Computed values

Ag₅Ba₂Zn₅ (Amm2)
functional: DFT-r2SCAN
density: 7.35 g/cm³
energy above competing phases: 5 meV/atom
cohesive energy: 2.37 eV/atom
states at Fermi level: 0.48 per eV per atom

EuF₄La₂S₂ (I4/mmm)
functional: DFT-r2SCAN
density: 5.82 g/cm³
energy above competing phases: 25 meV/atom
cohesive energy: 5.84 eV/atom
states at Fermi level: 0.42 per eV per atom

Se₈Ta₃Ti₃ (P6̄)
functional: r²SCAN+rVV10
density: 7.38 g/cm³
cohesive energy: 5.46 eV/atom
states at Fermi level: 0.308 per eV per atom

RhTeY (F4̄3m)
functional: r²SCAN+rVV10
density: 7.81 g/cm³
energy above competing phases: -51 meV/atom
cohesive energy: 5.47 eV/atom

CoK₂MnS₄ (C2)
functional: DFT-r2SCAN
density: 2.71 g/cm³
energy above competing phases: 16 meV/atom
cohesive energy: 3.69 eV/atom

AcBiO₆Ra₂ (C2/m)
functional: DFT-r2SCAN
density: 8.95 g/cm³
energy above competing phases: -76 meV/atom
cohesive energy: 5.08 eV/atom

Cs₂I₆MnV (Fm3̄m)
functional: r²SCAN+U+rVV10
density: 4.90 g/cm³
energy above competing phases: 61 meV/atom

cobalt fluoride (P3̄m1)
functional: r²SCAN+rVV10
density: 4.75 g/cm³
energy above competing phases: 49 meV/atom
cohesive energy: 4.47 eV/atom
expt.: CoF2 (P42/mnm): cohesive energy 4.37 eV per atom (heats of formation); CoF2 (tetragonal, P42/mnm): density 4.46 g/cm³

BaNaSb (Pnma)
functional: DFT-r2SCAN
density: 4.43 g/cm³
energy above competing phases: -89 meV/atom
cohesive energy: 2.95 eV/atom

BaV2F7 (C2/c)
functional: DFT-r2SCAN
density: 4.61 g/cm³
cohesive energy: 5.30 eV/atom
states at Fermi level: 0.29 per eV per atom

Cl₆FeNi₂ (P3̄1m)
functional: DFT-PBE
density: 2.95 g/cm³
energy above competing phases: 10 meV/atom
cohesive energy: 3.25 eV/atom

CsCuS₂Zn (Cmme)
functional: DFT-r2SCAN
density: 4.36 g/cm³
energy above competing phases: 9 meV/atom
cohesive energy: 3.34 eV/atom
expt.: CsCuS2Zn (phase not stated): density 4.78 g/cm³ (calculated from X-ray cell)

As₃OPS₅ (Cm)
functional: r²SCAN+D4
density: 2.86 g/cm³
energy above competing phases: 53 meV/atom

Fe₆Na₃O₁₀ (P1)
functional: r²SCAN+U
density: 4.57 g/cm³
energy above competing phases: 51 meV/atom

B₂CNi₂Sr (I4/mmm)
functional: DFT-PBE
density: 5.63 g/cm³
energy above competing phases: 64 meV/atom
cohesive energy: 5.49 eV/atom
states at Fermi level: 0.34 per eV per atom

CsReCl4 (I4/mcm)
functional: r²SCAN+rVV10
density: 3.89 g/cm³
energy above competing phases: 331 meV/atom
cohesive energy: 3.50 eV/atom

La₂MgZn₂ (P4/mbm), ISPIN = 1
functional: DFT-r2SCAN
density: 5.33 g/cm³
cohesive energy: 2.76 eV/atom
states at Fermi level: 1.20 per eV per atom

Pd2PtS6 (P21/c)
functional: r²SCAN+rVV10
density: 5.71 g/cm³
energy above competing phases: 27 meV/atom
cohesive energy: 4.07 eV/atom

selenium dioxide (Pmc2₁)
functional: r²SCAN+rVV10
density: 3.96 g/cm³
energy above competing phases: 51 meV/atom
cohesive energy: 3.50 eV/atom
expt.: SeO2 (selenolite, tetragonal, P42/mbc): density 4.161 g/cm³ (299 K, X-ray diffraction)

B₂Ir₃U (P6/mmm)
functional: DFT-PBE
density: 17.06 g/cm³
energy above competing phases: -17 meV/atom
cohesive energy: 7.30 eV/atom
states at Fermi level: 1.07 per eV per atom

CoTa₈Te (P4/nmm)
functional: r²SCAN+rVV10
density: 14.89 g/cm³
energy above competing phases: 58 meV/atom
cohesive energy: 7.50 eV/atom
states at Fermi level: 0.74 per eV per atom

MnO₃Sc (R3)
functional: r²SCAN+U
density: 4.49 g/cm³
expt.: MnO3Sc (hexagonal, LuMnO3 type, P63cm): density 4.48 g/cm³ (X-ray)

BiGdI₆ (P3̄1c)
functional: r²SCAN+rVV10
density: 5.44 g/cm³
energy above competing phases: 2 meV/atom
cohesive energy: 3.00 eV/atom

Co₄LaNi (P6̄m2)
functional: DFT-PBE
density: 8.25 g/cm³
energy above competing phases: 69 meV/atom
cohesive energy: 4.89 eV/atom
states at Fermi level: 1.53 per eV per atom